Calculated properties

Within r²SCAN+rVV10, monoclinic Cl<sub>2</sub>PZn<sub>2</sub> (C2/m) is found to have a calculated minimum vertical band gap of 2.924 eV.
rhombohedral Cd<sub>4</sub>S<sub>2</sub>Se<sub>3</sub>Zn (R3m) ((0001) in-plane biaxial strain of -1%) was studied in DD-r²SCANH, where its calculated minimum vertical band gap equals 1.947 eV.
Within DD-RSH-CAM, tetragonal AlInTe<sub>4</sub>Zn (I-4) is found to have a calculated minimum vertical band gap of 2.116 eV.
Within HSE06+D3(BJ), monoclinic GePbS<sub>6</sub>Se<sub>2</sub>Zr<sub>2</sub> (Cm) ((100) in-plane biaxial strain of -0.5%) is found to have a calculated minimum vertical band gap of 1.279 eV.
trigonal Cd<sub>7</sub>MgSSe<sub>7</sub> (P3m1) was studied in EV93, where its calculated minimum vertical band gap equals 1.422 eV.
orthorhombic CsKS<sub>2</sub> (Imm2) (at the lattice parameters of CsRbS<sub>2</sub>) was studied in M05-2X, where its calculated minimum vertical band gap equals 5.065 eV.
Within DFT (LDA), zinc-blende indium monophosphide (F-43m) (+1.2% [110]/[001] shear strain) is found to have a calculated minimum vertical band gap of 0.468 eV. Measurements on unstrained InP (F-43m) find a band gap of 1.29 eV (298 K).
Within DFT (r2SCAN), BaSrCdBr6 (Imm2) is found to have a calculated minimum vertical band gap of 2.581 eV.